{"formula": "Ag2BaTe2(010) slab", "sg": "Pnma", "case": "4.6 Å film", "xc": "mBEEF", "ionization potential (IP) [eV]": 4.8}
{"formula": "NaBi2NbO6", "sg": "P21/c", "case": "(010) surface, 6.0 Å film", "xc": "GAM", "remark": "doubtful: it includes the strain energy of another functional's geometry", "E_surf [J/m2]": 0.3}
{"formula": "PtSbSe", "sg": "P2_13", "case": "In(Sb) center, 1 in 16", "xc": "r2SCAN meta-GGA", "density of states N(E) averaged over approximately E_F ± 0.4 eV [states/eV per atom]": 0.392}
{"formula": "Sr2SnO4", "sg": "P42/ncm", "case": "Pd substituting for Sn, 1 in 4", "xc": "MS0", "remark": "doubtful: it includes the strain energy of another functional's geometry", "substitution energy E_sub [eV]": 3.5}
{"formula": "Ca2NH(11-20) slab", "sg": "R-3m", "case": "3.5 Å film", "xc": "PET-OMat-S (machine-learned potential)", "E_surf [J/m2]": 0.9}
{"formula": "CoZrSi(010) slab", "sg": "P2_1/m", "case": "3.8 Å film", "xc": "MACE-MPA-0 (machine-learned potential)", "E_surf [J/m2]": 2.2}
{"formula": "Mg2Sr2Sb3", "sg": "P-1", "case": "neutral V(Sb) center (3-fold site), 28-atom cell", "xc": "r2SCAN meta-GGA", "mean outward relaxation of the nearest neighbours around the defect [Å]": -0.084, "largest displacement of a host atom [Å]": 0.335}
{"formula": "AuAcAsH", "sg": "P3m1", "case": "neutral V(Ac) center, 32-atom cell, from the pure elements", "xc": "DFT (PBEsol)", "E_form [eV]": 5.1}